Computed values

| Compound | Symmetry | Case | Theory | Remark | Result |
|---|---|---|---|---|---|
| orthorhombic Sc2ZrNiCu2Al2Ga | #38 | - | r2SCAN | - | mean Ga–neighbor distance (12 nearest neighbors) 2.840 Å |
| BaSn3 | - | film, in (0001) orientation,, ~8 Å thick, outermost Sn replaced by Ge | PBEsol | doubtful | density of states within about 0.2 eV of the Fermi energy 0.814 states/eV per atom |
| monoclinic Co2PdSe4 | #12 | - | PBEsol | - | calculated Eg 0.00 eV |
| tetragonal Au3Ag12Cu | #123 | Pd-on-Ag substitution (site 1 of 5), 1 out of 24 | PET-OMat-S (machine-learned potential) | - | substitution energy -0.37 eV |
| (100) monoclinic Pb4SnSe5 surface | #12 | 12.4 Å thick film | r2SCAN-L | - | VBM depth below vacuum 4.57 eV |
| In2Ga2PSb3 | R-3m | (11-20) surface, 7.9 Å film | PBEsol | - | work function 4.56 eV |
| (100) monoclinic ordered Sc0.4In0.4Ga0.2N surface | #12 | 4.6 Å thick film | r2SCAN | doubtful | work function 4.84 eV |
| TiNb3CN3 | Pm-3m | S substituting for C, 1 in 4 | r2SCAN+SOC | - | density of states within about 0.4 eV of the Fermi energy 0.406 states/eV per atom |
| stannite Cu2ZnSiTe4 | #121 | Co-on-Zn substitution, 1 out of 4 | r2SCAN+rVV10 | - | substitution energy 1.04 eV |
| Zr3GeSi | C2/m | - | r2SCAN | - | unit-cell edge length a 10.11 Å; lattice parameter b 10.14 Å; c-axis length 3.730 Å |
| (001) pyrite-type SiN2 surface | - | 8.9 Å thick film | r2SCAN | - | VBM depth below vacuum 6.11 eV |
| trigonal InAlNSb | #156 | - | r2SCAN | - | unit-cell edge length a 3.914 Å; c-axis length 6.521 Å |
| trigonal HgZn2Se2Te | #156 | neutral Se antisite on the Hg site, 24-atom supercell, referenced to the pure elements | HSE06 | doubtful: it includes the strain energy of another functional's geometry | defect formation enthalpy ΔHf 2.22 eV |
| K3F2Br | Immm | (100) surface, 12.8 Å film | HSE12 | - | calculated Eg 5.11 eV |
| tetragonal TiNi2Cu | #123 | neutral Ti antisite on the Ni site, 32-atom supercell, referenced to the pure elements | PBEsol | - | defect formation enthalpy ΔHf 1.38 eV |
| (110) cubic IrCoCuAl surface | #216 | 6.2 Å thick film | optPBE-vdW | doubtful: it includes the strain energy of another functional's geometry | surface energy 1.99 J m-2 |
| tetragonal Co2Cu2Ag3Al | #99 | - | EAM (force field) | doubtful: it relaxed to a cell whose proportions differ from the given one's by over 8% | Voigt–Reuss–Hill shear modulus 41.40 GPa; Hill-averaged Young's modulus 112.1 GPa; highest Γ-point phonon frequency of the simulation cell 275.8 cm^-1; E_mix (ref. Co2Cu5Al and Co2Ag5Al, both Pmm2) 33.44 meV atom⁻¹; Poisson's ratio νH in the Hill approximation 0.354; polycrystalline P-wave velocity 4.632 km s⁻¹ |
| (010) monoclinic ordered In0.4Ga0.6As0.6Sb0.4 surface | #8 | 4.2 Å thick film | r2SCAN | - | VBM depth below vacuum 5.22 eV |
| monoclinic Cu4PbGeS4Se2 | #8 | - | PET-OMat-S (machine-learned potential) | - | volume 21.2 A^3/atom |
| (010) orthorhombic CaPd2Sn surface | #59 | 10.2 Å thick film | PBEsol | - | density of states within about 0.2 eV of the Fermi energy 0.455 states/eV per atom |
| monoclinic Al3B5N5P3 | #8 | neutral native B interstitial, 32-atom supercell, referenced to the pure elements | HSE06+D3(BJ) | doubtful: it includes the strain energy of another functional's geometry | defect formation enthalpy ΔHf 1.29 eV |
| orthorhombic Al2B3As3Sb2 | #44 | - | PBEsol | - | density of states within about 0.2 eV of the Fermi energy 0.219 states/eV per atom |
| Cd8Se7Te | Pm | neutral Se interstitial, 32-atom cell | M08-SO | - | calculated widest gap in the density of states around EF 2.628 eV; calculated electronic gap between occupied and empty levels 2.628 eV |
| monoclinic ordered GdTa0.5Nb0.5O4 | #3 | - | r2SCAN | - | maximum atom-resolved spin moment 6.752 μB |